| crystal | symmetry | case | theory | result |
|---|---|---|---|---|
| InGaSeTe | No. 46 | (001) plane strained biaxially by +2%, remaining dimensions unchanged | GGA-PBEsol | ⟨dNN⟩ 2.714 Å; minimum distance from Ga to its nearest neighbors 2.452 Å; longest Ga bond length in the first coordination shell 2.662 Å |
| Fe3Pt2Ni3 | Pmmm | +1.5% shear strain between [100] and [010] | GGA-PBE | ⟨dNN⟩ 2.597 Å; minimum distance from Fe to its nearest neighbors 2.597 Å; longest Fe bond length in the first coordination shell 2.636 Å |
| NiSi | Pnma | on the lattice of NiGe | GGA-PBEsol | ⟨dNN⟩ 2.322 Å; mean bond length between the Si site and its 6 nearest neighbours 2.407 Å |
| CuCo2Ni | Pmm2 | +3.38% shear strain between [100] and [001] | GGA-PBE | ⟨dNN⟩ 2.449 Å; minimum distance from Ni to its nearest neighbors 2.454 Å; longest Ni bond length in the first coordination shell 2.532 Å |
| Ti₇IrSi₈ | No. 6 | (001) plane strained biaxially by +1%, remaining dimensions unchanged | GGA-PBEsol | ⟨dNN⟩ 2.488 Å; minimum distance from Ti to its nearest neighbors 2.514 Å; longest Ti bond length in the first coordination shell 2.743 Å |
| antimony telluride | - | nanosheet, -0.8% uniaxial strain along the shortest lattice vector | GGA-PBE | ⟨dNN⟩ 3.048 Å; separation of the outermost nuclei along the surface normal 7.432 Å; minimum distance from Te to its nearest neighbors 3.013 Å; longest Te bond length in the first coordination shell 3.190 Å; resulting in-plane strain in the transverse direction 0.192 % |
| HfSn₃Se₈ | No. 164 | (0001) plane strained biaxially by -3.6%, remaining dimensions unchanged | PBE+D3(BJ) | ⟨dNN⟩ 2.664 Å; minimum distance from Sn to its nearest neighbors 2.671 Å; longest Sn bond length in the first coordination shell 2.707 Å |
| HfZr₂Se₆ | No. 12 | uniaxial strain ∥ [100]: +2.4%, transverse dimensions constant | PBE+D3(BJ) | ⟨dNN⟩ 2.683 Å; minimum distance from Hf to its nearest neighbors 2.672 Å; longest Hf bond length in the first coordination shell 2.684 Å |
| L10 PtMn | - | +4.5% shear deformation between [100] and [001] | GGA-PBE | ⟨dNN⟩ 2.678 Å; minimum distance from Mn to its nearest neighbors 2.678 Å; longest Mn bond length in the first coordination shell 2.796 Å |
| AsGaSe2Te | R3m | on the lattice of SbGaSe2Te | PBE+D3(BJ) | ⟨dNN⟩ 2.727 Å; mean bond length between the As site and its 6 nearest neighbours 2.769 Å |
| Ti₂Se₃S₃ | - | nanosheet, using the Hf₂Se₃S₃ cell parameters | GGA-PBE | ⟨dNN⟩ 2.383 Å; separation of the outermost nuclei along the surface normal 5.776 Å; mean bond length between the Ti site and its 8 nearest neighbours 2.654 Å |
| Zr₃Ti₄N₇ | No. 12 | uniaxial strain ∥ [001]: +1.6%, transverse dimensions constant | GGA-PBEsol | ⟨dNN⟩ 2.148 Å; minimum distance from N to its nearest neighbors 2.112 Å; longest N bond length in the first coordination shell 2.329 Å |
| Hf₅TiN₆ | No. 123 | uniaxial strain ∥ [100]: +2%, transverse dimensions constant | GGA-PBEsol | ⟨dNN⟩ 2.205 Å; minimum distance from Hf to its nearest neighbors 2.138 Å; longest Hf bond length in the first coordination shell 2.290 Å |
| LaYScAlO₆ | No. 146 | (10-10) plane strained biaxially by +2.4%, remaining dimensions unchanged | r²SCAN | ⟨dNN⟩ 2.037 Å; minimum distance from O to its nearest neighbors 1.922 Å; longest O bond length in the first coordination shell 2.320 Å |
| TaNb₃As₂Bi₂ | No. 8 | (010) plane strained biaxially by -4.5%, remaining dimensions unchanged | GGA-PBEsol | ⟨dNN⟩ 2.587 Å; minimum distance from Ta to its nearest neighbors 2.508 Å; longest Ta bond length in the first coordination shell 2.797 Å |
| lead titanate | No. 221 | using the PbZrO₃ cell parameters | GGA-PBEsol | ⟨dNN⟩ 2.243 Å; mean bond length between the Ti site and its 6 nearest neighbours 2.072 Å |
| Zr3Ge3N8 | R3 | on the lattice of Zr3Si3N8 | GGA-PBE | ⟨dNN⟩ 1.900 Å; mean bond length between the Ge site and its 4 nearest neighbours 1.870 Å |
| NaMgHBr₂ | No. 10 | using the NaMgHCl₂ cell parameters | GGA-PBEsol | ⟨dNN⟩ 2.360 Å; mean bond length between the Br site and its 2 nearest neighbours 2.590 Å |
| AgCu5Sn2 | Pm | +1.5% uniaxial strain along [100], other dimensions held | DFT-LDA | ⟨dNN⟩ 2.602 Å; minimum distance from Ag to its nearest neighbors 2.627 Å; longest Ag bond length in the first coordination shell 2.983 Å |
| Pt₂GeSi | No. 11 | +3.38% shear deformation between [010] and [001] | GGA-PBE | ⟨dNN⟩ 2.452 Å; minimum distance from Ge to its nearest neighbors 2.533 Å; longest Ge bond length in the first coordination shell 3.069 Å |
| Sr₂BiTaO₆ | No. 148 | (0001) plane strained biaxially by +3%, remaining dimensions unchanged | GGA-PBEsol | ⟨dNN⟩ 2.166 Å; minimum distance from Ta to its nearest neighbors 2.018 Å; longest Ta bond length in the first coordination shell 2.018 Å |
| Sb₄Ga₂Se₆Te₃ | - | nanosheet, +4% in-plane biaxial strain | GGA-PBE | ⟨dNN⟩ 2.667 Å; separation of the outermost nuclei along the surface normal 7.951 Å; minimum distance from Se to its nearest neighbors 2.449 Å; longest Se bond length in the first coordination shell 2.884 Å |
| WSeTe | Cm | +1.6% biaxial strain in the (001) plane, other dimensions held | rVV10 | ⟨dNN⟩ 2.644 Å; minimum distance from Te to its nearest neighbors 2.752 Å; longest Te bond length in the first coordination shell 2.772 Å |
| Cs₃RbPt₂Cl₁₂ | No. 115 | +4.5% shear deformation between [001] and [100] | GGA-PBE | ⟨dNN⟩ 2.642 Å; minimum distance from Pt to its nearest neighbors 2.350 Å; longest Pt bond length in the first coordination shell 2.355 Å |
| Ru₅Co | No. 187 | using the Ru₅Ir cell parameters | GGA-PBEsol | ⟨dNN⟩ 2.627 Å; mean bond length between the Co site and its 12 nearest neighbours 2.647 Å |
| Nb₄Se₃ | No. 166 | using the Bi₄Se₃ cell parameters | rev-vdW-DF2 | ⟨dNN⟩ 2.652 Å; mean bond length between the Nb site and its 6 nearest neighbours 3.080 Å |
| isoferroplatinum (FePt₃) | - | using the VPt₃ cell parameters | GGA-PBEsol | ⟨dNN⟩ 2.735 Å; mean bond length between the Fe site and its 12 nearest neighbours 2.735 Å |
| YScAlN₃ | No. 156 | (10-10) plane strained biaxially by -2.4%, remaining dimensions unchanged | GGA-PBEsol | ⟨dNN⟩ 2.162 Å; minimum distance from Al to its nearest neighbors 2.089 Å; longest Al bond length in the first coordination shell 2.159 Å |
| LaAg₃Si₂ | No. 191 | using the LaRu₃Si₂ cell parameters | GGA-PBE | ⟨dNN⟩ 2.581 Å; mean bond length between the Ag site and its 4 nearest neighbours 2.440 Å |
| Ga₅AlSb₆ | No. 8 | +3.6% shear deformation between [010] and [100] | GGA-PBEsol | ⟨dNN⟩ 2.643 Å; minimum distance from Al to its nearest neighbors 2.654 Å; longest Al bond length in the first coordination shell 2.669 Å |
| InIO3 | P6322 | on the lattice of LiIO3 | GGA-PBEsol | ⟨dNN⟩ 2.174 Å; mean bond length between the In site and its 6 nearest neighbours 2.162 Å |
| Pb₂FeNbO₆ | No. 38 | using the Ba₂FeNbO₆ cell parameters | GGA-PBE | ⟨dNN⟩ 2.031 Å; mean bond length between the Pb site and its 12 nearest neighbours 2.926 Å |